Calculated properties

the tetragonal Zr5Te4(110) surface in I4/m was studied in r²SCAN, where its surface formation energy equals 0.49 J/m2. Within r²SCAN, a (121) slab of orthorhombic vanadium monoxide (VO) in Pmmn is found to have a surface formation energy of 1.94 J/m2. Within r²SCAN, the cubic Co3InC(100) surface in Pm-3m is found to have a surface formation energy of 1.74 J/m2. A (011) slab of alacranite (As8S9) in P2/c was studied in r2SCAN+rVV10, where its surface formation energy equals 0.19 J/m2. Within r²SCAN, the orthorhombic Zr5Bi(010) surface in Cmmm is found to have a surface formation energy of 1.13 J/m2. Within r²SCAN, the triclinic Hf3Ni7(001) surface in P-1 (without spin polarization) is found to have a surface formation energy of 2.28 J/m2. the monoclinic ZnCrF5(10-2) surface in C2/c was studied in r2SCAN+U, where its surface formation energy equals 0.57 J/m2. the monoclinic MoMn2P12(001) surface in C2/c (without spin polarization) was studied in r²SCAN, where its surface formation energy equals 1.62 J/m2.